DFT results

Crystal, Case, Theory, Result
"first transition state in the aqueous oxidation of the Si-Ge bond of Si(OH)-Ge at a corner of a ten-atom cage cut from silicon and capped with H, as on a (111) face, with Si elsewhere (a cluster model of SiGe) by peracetic acid", "3 further explicit waters, etchant at 1 mol/L, multistep oxidation; at this point: Si-O forms and H transfer", B3LYP-D4/C-PCM, Si-Ge distance (bond to the leaving group) 2.494 Å; magnitude of the imaginary frequency 104 cm-1; Si-O distance (forming bond) 2.178 Å; angle between the forming bond and the bond to the leaving group 175 degrees
the second transition state in the aqueous cleavage of the Si-Ge bond of Si(OH)2F-GeH3 (a cluster model of SiGe) by OH⁻, "3 further explicit waters, etchant at 1 mol/L, associative path; at this point: Si-Ge breaks", B3LYP-D4/C-PCM, Si-Ge distance (bond to the leaving group) 2.963 Å; magnitude of the imaginary frequency 108 cm-1